We ran LAK on r²SCAN geometries on an In atom (bonded to 6 O; 3.52 Å from the defect) at an O vacancy holding one H (charge -1; as H on metal; the missing O was bonded to 1 Ga and 3 Zn; nearest metals Zn at 1.7 Å, Zn at 1.8 Å, Zn at 2.3 Å, Ga at 2.8 Å and In at 3.5 Å) in amorphous In-Ga-Zn oxide (In:Ga:Zn = 1:2:1) (remark: such values missed their lab check, which had only other elements; a learned potential made the glass; metals trap two of the electrons, and in HSE06 such forms are almost never as stable as charge +1) and found that its quadrupole coupling C_Q of ¹¹⁵In is 138 MHz. We ran r²SCAN+rVV10 on hydroxylated rutile SnO2(110), with 4.7 terminal OH and 4.7 bridging OH per nm², after adsorbing 6.2 HCl per nm² (1.29 nm² cell) (remark: sensitive to the slab's thickness) and found that its highest occupied level of the slab's upper half (relative to vacuum) is -7.81 eV and its lowest unoccupied level of the slab's upper half (relative to vacuum) is -6.33 eV. When the NbSi2(10-12) slab with one Cl atom substituted at the Nb site 1.2 Å below its Si-terminated surface (Cl does not stay on-site when relaxed) is calculated with BEEF-vdW on rescaled rev-vdW-DF2 geometries (remark: the same calculation in rev-vdW-DF2 missed its lab check on pure metals; a host atom moved far off its site; metastable, as the impurity lies lower away from the site), the substitution energy (Cl taken from gaseous HCl minus ½ H2, Nb returned to solid Nb) is 1.89 eV and the segregation energy (from the like site 4.1 Å deep, negative if this site is favored) is -4.08 eV. We ran r²SCAN on an O atom (bonded to 2 In and 1 Zn; 2.50 Å from the defect) at an O vacancy (charge 0; the missing O was bonded to 2 In, 1 Ga and 1 Zn; nearest metals Ga at 1.5 Å, Zn at 1.8 Å, In at 2.0 Å, In at 2.5 Å and Zn at 3.3 Å) in amorphous InGaZnO4 (cooled at 3 K/ps) (remark: not checked against measurements; a learned potential made the glass; with the core hole its sign may differ) and found that its initial-state O 1s binding-energy shift (relative to its element's mean in the defect-free film) is -0.10 eV and its initial-state O 1s binding-energy shift (relative to the same atom without the defect) is 0.14 eV. We ran RPBE//rev-vdW-DF2 on the reaction Ta((CH3)3CN)(NH2)* → Ta((CH3)3CN)* + NH2* on N-terminated ε-TaN(10-11) and found that its activation barrier from the adsorbed reactant is 0.98 eV. When the gas-phase dissociation PMe2(NEt2)⁺ → PMe2⁺ + NEt2 is calculated with ωB97M-V//ωB97X-D3(BJ) (remark: not checked against measurements), the dissociation energy at 0 K is 3.68 eV. When the gas-phase dissociation AlMe(PH3)⁺ → AlMe + PH3⁺ is calculated with ωB97M-V//ωB97X-D3(BJ) (remark: not checked against measurements), the dissociation energy at 0 K is 3.19 eV. We ran BEEF-vdW on rev-vdW-DF2 geometries on an ordered monolayer of the thiol C6H5F9S (R-SH → RS* + H*, R = 1H,1H,2H,2H-perfluorohexyl, H* on a surface anion) on clean Cu2O(111) surface (1-molecule cell, 3.23 molecules/nm²) (remark: this kind of calculation missed its lab check; such changes were mostly too negative; a non-stoichiometric surface may be more stable; includes a rearrangement of the surface) and found that its change in work function on coating (the step in the vacuum level, with no band bending) is -0.52 eV. When the reaction Ni(HCOO)* + Cl* + HCOOH(g) → Ni(HCOO)2* + HCl(g) at a top Ni atom (originally bonded to 5 Cl) on NiCl2(10-14) surface (1.44 nm² surface cell) is calculated with RPBE//r²SCAN+rVV10 (remark: not checked against measurements), the reaction energy of the ligand's uptake is 0.83 eV. We ran CCSD(T)//ωB97X-D3(BJ) on the removal of one fluorine atom from an isolated WF2(NH2) molecule to leave WF(NH2) (remark: not checked against measurements; a ground state's spin is unsure) and found that its bond dissociation energy at 0 K is 5.74 eV. When the reaction SiH2* → SiH* + H* on Si-terminated NiSi2(111) is calculated with optB88-vdW//rev-vdW-DF2 (remark: the same calculation in rev-vdW-DF2 missed its lab check), the activation barrier from the adsorbed reactant is 0.42 eV. When the reaction O-H* + MoF6 → O-MoF5* + HF at a full inhibitor layer of butylphosphonic acid (bound by BuPO3H2 + OH* → PC4H10O3* + H2O; 3.4 per nm²), less one molecule per cell, on a-SiO2 slab with 4.1 surface OH per nm² (1.45 nm² supercell) is calculated with r²SCAN+rVV10 (remark: not checked against measurements; one patch of a glass that a learned potential made; the slab has a lower form), the reaction energy (from the separated reactants to the adsorbed products) is -0.09 eV. We ran ωB97M-V/SMD//B3LYP-D4 on the aqueous cleavage of the Si-O bond of SiF3-OSi(OH)3 (a cluster model of SiO2) by H2PO4⁻ (3 further explicit waters, etchant at 1 mol/L, associative path) (remark: this method missed its lab check) and found that its electronic energy of the reactant complex relative to the separated reactants is -67.6 kJ/mol, its electronic energy of the first intermediate relative to the separated reactants (adduct) is -100.3 kJ/mol, its electronic energy of the second transition state relative to the separated reactants (Si-O forms) is -79.5 kJ/mol, its electronic energy of the second intermediate relative to the separated reactants (adduct) is -97.9 kJ/mol, its electronic energy of the third transition state relative to the separated reactants (H transfer) is -80.4 kJ/mol and its electronic energy of the third intermediate relative to the separated reactants (adduct) is -81.7 kJ/mol. When a thin-film stack with amorphous La2O3 over amorphous HfO2 (the stack's interface 2) is calculated with HSE06 (remark: one small model of the interface; this method missed its lab check), the valence band offset (VBM of amorphous La2O3 less that of amorphous HfO2) is 0.74 eV and the conduction band offset (CBM of amorphous HfO2 less that of amorphous La2O3) is 0.09 eV. We ran r²SCAN-D4//PBE0-D3(BJ) on the gas-phase reaction GeH3I → GeH2 + HI (remark: not checked against measurements) and found that its reaction enthalpy at 298 K is 239.4 kJ/mol. We ran B2GP-PLYP-D3(BJ)//ωB97X-D3(BJ) on the gas-phase dissociative electron attachment e⁻ + C2HF3 → CHF=CF + F⁻ (parent molecule: trifluoroethylene) (remark: not checked against measurements) and found that its thermochemical threshold energy at 0 K is 2.06 eV. We ran PBE0-D4//rev-vdW-DF2 on the sublimation 1/2 Zn2(C5H11N2)4(s) → ZnC10H22N4(g) (C5H11N2 has SMILES C=C(C)[N-]N(C)C) (molecules packed in space group P21, Z(primitive) = 2) (remark: the same calculation in rev-vdW-DF2 missed its lab check on differences between like compounds) and found that its static sublimation energy (no vibrations) is 141.3 kJ/mol and its sublimation enthalpy at 298 K (estimated as the static energy minus 2RT) is 136.3 kJ/mol. We ran HISS + one-dimensional multiphonon theory with HSE06 coupling on substitutional Re on the Zr site in monoclinic ZrO2 (P21/c) (total magnetization (μB): 1 for q = -2, 0 for q = -3) (remark: one charge is never the lowest (negative U); the spin is unsure; one vibration describes it poorly; such values missed their lab check badly, and real capture can be far faster) and found that its direct multiphonon capture cross-section at 300 K (electron capture at charge -2) is 1e-22 cm². When the Σ85 (13 1 0)[001] symmetric tilt grain boundary in bcc Mo is calculated with r²SCAN, the shortest Mo-Mo distance is 2.55 Å. When the gas-phase dissociation RhCp(NH3)⁺ → RhCp + NH3⁺ is calculated with ωB97M-V//ωB97X-D3(BJ) (remark: not checked against measurements), the dissociation energy at 0 K is 5.41 eV. We ran r²SCAN+rVV10 on the etch step (*Si)2(*SiH)SiF + HF(g) + H2O(g) → (*Si)2SiF2 + *SiH2 + H2O(g) (HF breaking the Si-Si dimer bond, with H2O as the proton's relay; biaxially strained by +2%) on H/Si(100)-(2×1) with H-Si-Si-H dimers (1.23 nm² surface cell) (remark: the saddle covers only part of the step) and found that its lower bound on the transition state's imaginary frequency is 365 cm-1. We ran r²SCAN+rVV10 on rescaled rev-vdW-DF2 geometries on Mo occupying a single Al vacancy 5.5 Å below the γ-TiAl(110) surface with Al termination (Miller indices in the 4-atom cell setting) (remark: the same calculation in rev-vdW-DF2 missed its lab check on pure metals; the slab may have a lower magnetic state) and found that its substitution energy (Mo taken from solid Mo, Al returned to solid Al) is 0.86 eV. We ran r²SCAN+rVV10 on the reaction aniline → NHPh* + H* (dissociative adsorption) on bare Co(0001) (0.84 nm² cell) (remark: this method missed its lab check on barriers) and found that its activation barrier (from the adsorbed state) is 0.90 eV, its transition-state energy (relative to the separated reactants) is -1.19 eV, its reverse barrier is 0.51 eV and its overall barrier (largest rise from any state to a later one) is 0.90 eV. When a surface N atom (bonded to Si, and to Mo of the adsorbate; accepting an H bond from N; 0.1 Å below the adsorbate-free surface's top heavy atom) beside the adsorbed product of the step N-H* + MoF6 → N-MoF5* + HF on β-Si3N4 (0001) with surface densities of 6.0 nm⁻² for NH2 and 6.0 nm⁻² for NH (0.67 nm⁻² coverage) is calculated with r²SCAN ΔSCF on r²SCAN+rVV10 geometries (remark: its lab check passed, but had no case like this; the product may have lower forms), the initial-state part of the N 1s shift (relative to the substrate's own line) is 0.46 eV. We ran ωB97M-V//ωB97X-D3(BJ) on the gas-phase dissociative electron attachment e⁻ + tBuOH → tBu + OH⁻ (parent molecule: tert-butanol) (remark: not checked against measurements) and found that its thermochemical threshold energy at 0 K is 2.33 eV. We ran scalar-relativistic r²SCAN on a two-atom system of uncharged Co and Hg in free space (pair potential normalized to the Coulomb repulsion of the bare nuclei, lowest electronic state obtained) (remark: not checked against measurements) and found that its screening function (0.35 Å apart) is 0.0864, its screening function (0.4 Å apart) is 0.0672, its screening function (0.45 Å apart) is 0.0532, its screening function (0.5 Å apart) is 0.0427, its screening function (0.6 Å apart) is 0.0274 and its screening function (0.7 Å apart) is 0.0176. When the reaction Si-O + H2 → Si-H + H-O of one molecule with one Si-O bond in borophosphosilicate glass with a 3:2:14 molar ratio of boron to phosphorus to silicon (model composition Si28B6P4O75) (initial adsorbate-free structure, one representative bond, r = 1.62 Å, attacked atom Si (neighbors O ×4), leaving atom O (neighbors Si ×2, bond angle 143°)) is calculated with r²SCAN+rVV10 (remark: the glass is a bond-switching model), the Bader charge of the attacked Si is 3.27 e and the Bader charge of the leaving O is -1.63 e. We ran a mean-field microkinetic model on rev-vdW-DF2 (worse than guessing on published processes) on thermal atomic layer deposition of Rh on Rh(211) using [RhCl(PF3)2]2 and Al(CH3)3 (doses: 10 Pa for 2 s then 100 Pa for 10 s, with 5 s purges) (remark: this model missed its lab check; every site acts as a step edge in the model; saturation is unsure, as dense layers rebuild the surface; no growth of Rh, with solid C favoured; that may be false, as this functional puts deposition too far uphill) and found that its net Rh growth per cycle (100 °C) is 0.00 atoms/nm², its net Rh growth per cycle (200 °C) is 0.00 atoms/nm², its net Rh growth per cycle (300 °C) is 0.00 atoms/nm² and its net Rh growth per cycle (400 °C) is 0.00 atoms/nm². When a Ga atom (with a share of the trapped electrons; neighbours O at 1.88, 1.90 and 1.95 Å; nearest metal Ga at 2.40 Å; 2.98 Å from the defect) at an O vacancy holding one H (charge -1; as H on metal; the missing O was bonded to 3 Ga; nearest metals Ga at 1.9 Å, Ga at 1.9 Å, Ga at 2.3 Å, Zn at 3.2 Å and Ga at 3.3 Å) in amorphous Ga-Zn-O with Ga:Zn = 2:1 is calculated with LAK on r²SCAN geometries (remark: such values missed their lab check; a learned potential made the glass; metals trap two of the electrons, and in HSE06 such forms are almost never as stable as charge +1), the quadrupole coupling C_Q of ⁷¹Ga is 22.3 MHz and the field-gradient asymmetry η is 0.48. When a two-atom system of uncharged P and In in free space (lowest state found, head-on (180° c.m. scattering), c.m. energies) is calculated with scalar-relativistic Hartree-Fock (remark: not checked against measurements), the distance of closest approach (at 1000 eV) is 0.557 Å and the distance of closest approach (at 3000 eV) is 0.3775 Å. When an O atom (bonded to 3 In; 3.68 Å from the defect) at an O vacancy (charge +2; the missing O was bonded to 2 In and 1 Zn; nearest metals In at 2.2 Å, Zn at 2.4 Å, In at 2.4 Å, In at 3.1 Å and Zn at 3.2 Å) in amorphous 2:1:1 indium-gallium-zinc oxide is calculated with r²SCAN (remark: not checked against measurements; a learned potential made the glass; without the cell's charged background, about 0.2 eV higher per unit of positive charge; with the core hole its sign may differ), the initial-state O 1s binding-energy shift (relative to its element's mean in the defect-free film) is -0.53 eV and the initial-state O 1s binding-energy shift (relative to the same atom without the defect) is 0.06 eV. When HfO2, tetragonal, S.G. P42/nmc, 50% of cation sites occupied by Zr (fully relaxed, single Hf16Zr16O64 SQS) is calculated with r²SCAN (remark: the same calculation in r2SCAN+rVV10 missed its lab check; functionals disagree widely), the mean static permittivity (at fixed strain) is 78.0, the lowest principal static permittivity (at fixed strain) is 17.5, the middle principal static permittivity (at fixed strain) is 105.5 and the highest principal static permittivity (at fixed strain) is 110.9.